DFT results

Formula, Space group, Case, Method, Result, measured
Cu3In2GaO6, P-3m1, -, DFT (PBEsol), ρ 6.349 g/cc; mean nearest-neighbour distance 1.905 angstrom; lattice parameter a 3.196 angstrom; lattice parameter c 17.33 angstrom; average nearest-neighbor distance at the 6-coordinate Ga site 2.067 angstrom, -
monoclinic SnCSi, "C2/m, monoclinic", -, DFT (PBEsol), ρ 5.173 g/cc; mean nearest-neighbour distance 1.896 angstrom; lattice parameter a 11.81 angstrom; unit-cell edge length b 3.621 angstrom; lattice parameter c 5.310 angstrom; conventional unit-cell parameter β 116.2 deg, -
tetragonal ZnHgSSe, "P4/mmm, tetragonal", -, r2SCAN meta-GGA, ρ 7.765 g/cc; mean nearest-neighbour distance 2.712 angstrom; lattice parameter a 3.835 angstrom; lattice parameter c 5.482 angstrom; average nearest-neighbor distance at the 6-coordinate Hg site 2.721 angstrom, -
Pb4PtO6, R-3c, -, DFT (PBEsol), ρ 10.41 g/cc; mean nearest-neighbour distance 2.175 angstrom; lattice parameter a 9.972 angstrom; lattice parameter c 12.45 angstrom; Pb-site bond distance averaged over the first neighbor shell 2.702 angstrom, -
tetragonal AlBiLa2O6, "P4/mmm, tetragonal", -, DFT (PBEsol), ρ 7.276 g/cc; mean nearest-neighbour distance 2.114 angstrom; lattice parameter a 4.157 angstrom; lattice parameter c 8.053 angstrom; average nearest-neighbor distance at the 6-coordinate Bi site 2.139 angstrom, -
rock-salt HfC, -, under uniaxial strain of -2% in the [001] direction, DFT (PBE), ρ 12.78 g/cc; mean nearest-neighbour distance 2.277 angstrom; minimum first-shell distance around Hf 2.277 angstrom; longest Hf bond length in the first coordination shell 2.332 angstrom; mean lateral strain ε_lat 0.352 %, "unstrained HfC (face-centred cubic, Fm-3m): density = 12.7 g/cm³ (theoretical density)"
trigonal TiSiO4, "P-3m1, trigonal", -, DFT (PBE), ρ 1.882 g/cc; mean nearest-neighbour distance 1.698 angstrom; lattice parameter a 5.464 angstrom; lattice parameter c 9.551 angstrom; average nearest-neighbor distance at the 4-coordinate Ti site 1.792 angstrom, -
monoclinic TaScO4, "P21, monoclinic", -, DFT (PBEsol), ρ 7.455 g/cc; mean nearest-neighbour distance 2.009 angstrom; lattice parameter a 4.994 angstrom; unit-cell edge length b 5.050 angstrom; lattice parameter c 5.196 angstrom; conventional unit-cell parameter β 99.77 deg, -